DFT results

| Crystal | Space group | Method | Result |
|---|---|---|---|
| Ac2LiO6W | P2_1/c | r²SCAN+U shifted to the HSE06 gap | refractive index at 589 nm (along b) 2.22; refractive index at 589 nm (at 7° from a) 2.30; refractive index at 589 nm (nearly perpendicular to the ab plane) 2.49 |
| GeMnO5Y | P-1 | r²SCAN+U shifted to the HSE06 gap | refractive index at 589 nm (at 36° from a) 1.93; refractive index at 589 nm (at 25° from b) 2.00; refractive index at 589 nm (at 4° from c) 2.11 |
| Cs2PtSe2 | Immm | r²SCAN+rVV10 shifted to the HSE06 gap | refractive index at 589 nm (along a) 2.97; refractive index at 589 nm (along b) 2.53; refractive index at 589 nm (along c) 2.19 |
| C4H10O2SSn | Pnma | r²SCAN+rVV10 shifted to the HSE06 gap | refractive index at 589 nm (along a) 1.72; refractive index at 589 nm (along b) 1.68; refractive index at 589 nm (along c) 1.72 |
| C18H12N2O2 | P-1 | r²SCAN+rVV10 shifted to the HSE06 gap | refractive index at 589 nm (at 27° from a) 1.60; refractive index at 589 nm (at 42° from b) 2.14; refractive index at 589 nm (at 36° from c) 4.06 |
| KPbBiSe3 | P21/m | r²SCAN+rVV10 shifted to the HSE06 gap | refractive index at 589 nm (at 31° from a) 3.76; refractive index at 589 nm (along b) 4.35; refractive index at 589 nm (at 34° from c) 4.39 |
| C11H14O2S | P21 | r²SCAN+rVV10 shifted to the HSE06 gap | refractive index at 589 nm (at 42° from a) 1.65; refractive index at 589 nm (along b) 1.78; refractive index at 589 nm (at 41° from c) 1.83 |
| As2NbO8Tl | P-3m1 | r²SCAN shifted to the HSE06 gap | refractive index at 589 nm (across c) 1.92; refractive index at 589 nm (along c) 1.95 |